First-principles data

r2SCAN+rVV10 with HSE06 band edges gives P63/mmc Er(10-11) on F-43m BN(110) (remark: this method failed a lab check: a barrier's change between two metals on one substrate; 4f levels left out) a Schottky barrier height for electrons of 2.67 eV and a Schottky barrier height for holes of 3.12 eV.
r2SCAN+rVV10 gives Zn(0001) on MgO(001) (rock salt structure) an equilibrium interfacial distance d_0 of 2.83 angstrom.
r2SCAN+rVV10 with HSE06 band edges predicts that Er(0001)/ZnSnSb₂(101) (remark: this method failed a lab check: a barrier's change between two metals on one substrate; 4f levels left out) has a Schottky barrier height for electrons of 0.254 eV and a Schottky barrier height for holes of 0.108 eV.
HSE06 + spin-orbit coupling predicts that an In₀.₁₂₅Ga₀.₈₇₅As₀.₄₃₇₅P₀.₅₆₂₅/Ge heterostructure on Ge(110) (remark: this method failed a lab check: barrier for electrons) has a conduction band lineup (Ge measured from In₀.₁₂₅Ga₀.₈₇₅As₀.₄₃₇₅P₀.₅₆₂₅) of -0.133 eV.
r2SCAN+rVV10 predicts that SrZnO₂(001)/ZnO(112̄0), coincidence cell 3 has a work per unit area to separate the interface into two free surfaces of 1.51 J/m2, a d_min (film–substrate) of 1.99 angstrom and an interface dipole Δ of -1.11 eV.
r2SCAN+rVV10 with HSE06 band edges gives monoclinic HfO₂(101̄) deposited on Te₂O₅(001) a valence band lineup (HfO₂ measured from Te₂O₅) of 0.0326 eV and a conduction band lineup (HfO₂ measured from Te₂O₅) of 2.36 eV.
r2SCAN+rVV10 with HSE06 band edges gives R-3 CaSnF6(01-12) on F-43m ZnSe(110) a valence band lineup (CaSnF₆ measured from ZnSe) of -5.49 eV and a conduction band lineup (CaSnF₆ measured from ZnSe) of 0.138 eV.
r2SCAN+rVV10 gives Ti₃AlN(100)/Pt₂Si(112) a work per unit area to separate the interface into two free surfaces of 3.55 J/m2, a d_min (film–substrate) of 2.43 angstrom and a ΔΦ (Ti₃AlN relative to Pt₂Si) of -1.20 eV.